When the dihafnium silicide (112) surface (Pnma) is calculated with r²SCAN, the E_vac − EF is 3.85 eV.